{"compound": "amorphous HfO2 with 6.7 OH/nm² after Mo(cht)(CO)3 → Mo(cht)(CO)2* + CO", "system": "reaction Mo(cht)(CO)2* + H2 → MoH(CO)2(cht·H)*, 10 Pa gas pressure, 1.19 nm² cell", "method": "transition-state theory on r²SCAN+rVV10", "remark": "not checked against measurements; a barrierless path may exist; a lower path may exist; one patch of a glass that a learned potential made; the precursor's own reaction is doubtful; the product can fall back, so it assumes a further step that takes 1 s; the reference surface relaxed to a lower form; the saddle may be that of another motion; the surface rearranged as it relaxed", "lg(r_net / s⁻¹) per site, competing pathways excluded, T = 150 °C": -15.5, "lg(r_net / s⁻¹) per site, competing pathways excluded, T = 250 °C": -14.3, "lg(r_net / s⁻¹) per site, competing pathways excluded, T = 350 °C": -13.7, "lg(r_net / s⁻¹) per site, competing pathways excluded, T = 450 °C": -13.3}
{"compound": "TiN (100), bare", "system": "bis(cyclopentadienyl)nickel adsorbed, surface cell area 1.16 nm²", "method": "RPBE//r²SCAN+rVV10", "remark": "not checked against measurements; the adsorbed molecule has a nearly broken bond", "molecular adsorption energy (negative if bound) [eV]": 0.05}
{"compound": "α-cristobalite SiO2(101) with 4.9 OCH3 per nm²", "system": "HfCl4 adsorbed, 1.63 nm² cell", "method": "transition-state theory on rev-vdW-DF2//r²SCAN+rVV10", "remark": "not checked against measurements", "Ea(molecular desorption, 250 °C) in the Arrhenius rate law [eV]": 0.63, "log10 of the rate coefficient for molecular desorption in s⁻¹ at 150 °C": 9.5, "log10 of the rate coefficient for molecular desorption in s⁻¹ at 250 °C": 11.0, "log10 of the rate coefficient for molecular desorption in s⁻¹ at 350 °C": 11.9, "log10 of the rate coefficient for molecular desorption in s⁻¹ at 450 °C": 12.6}
{"compound": "W(110) (clean surface)", "system": "H2 adsorbed on a full inhibitor layer of 2,2,6,6-tetramethyl-3,5-heptanedione (enol) (bound by Hthd → C11H19O2* + ½ H2; 1.3 per nm²), 10 Pa gas pressure, 1.48 nm² cell", "method": "transition-state theory on optB88-vdW//r²SCAN+rVV10", "remark": "r2SCAN+rVV10 missed its lab check on layers' densities and losses", "log10 of the equilibrium fractional coverage of the molecular (non-dissociated) precursor state at 250 °C, ignoring its reactions": -6.7}